Simulation summary

We ran DFT (PBEsol) on BaSiO3 (P212121, no. 19) ((001) in-plane biaxial strain of -1.2%) and found that its median energy of the optical transitions is 10.79 eV, its energy relative to the unstrained cell is 2.146 meV/atom and its mean in-plane stress, positive in tension is -1.641 GPa.
We ran MGGAC on NaYSSe (R3m, no. 160) (+4.5% shear deformation between [0001] and [1-100]) and found that its median energy of the optical transitions is 6.982 eV.
We ran DFT (PBEsol) on GaAlO3 (Pnma, no. 62) (lattice parameters set to ScAlO3 values) and found that its median energy of the optical transitions is 9.337 eV.
We ran DFT (PBEsol) on wurtz-stannite Ag2CdGeS4 and found that its median energy of the optical transitions is 4.819 eV.